Ca6SnO8 (No. 225) (ion: Ca, by: interstitial, directions: 1) was studied in r2SCAN (on a learned potential's structures, which DFT didn't relax again where its forces were small, with any size correction from that potential's own relaxations) (remark: here with no correction for the supercell's size), where its migration barrier for interstitial Ca along the easiest path equals 2.60 eV.